Simulation summary

r2SCAN+rVV10 predicts that wurtzite lithium bromide in P6₃mc has a D_calc of 2.95 g/cm^3, a ΔE vs. competing phases of 13 meV atom⁻¹ and a cohesive energy of the solid of 3.27 eV per atom. When LiBr (Fm-3m) is measured, the cohesive energy is 622.48 kJ/mol (298.15 K, atomisation enthalpy at 298 K). When LiBr (NaCl structure, Fm-3m) is measured, the density is 3.464 g/cm³. HSE06+D3 predicts that Bi2TeSe2 in R3m has a total magnetic moment per atom of 0.00 Bohr magnetons per atom.